First-principles data

Calculations on the ionic dissociation of C2H3N3 in liquid H2O yielding C2H2N3⁻ + H⁺ (ligand, in any protonation state: 1,2,4-triazole) with ωB97M-V/SMD//B3LYP-D4 with 12 explicit outer waters plus a DLPNO-CCSD(T) correction found without them (remark: the method's mean absolute error on like measurements is 1.0 log units) yield a pKa at 25 °C of 9.3.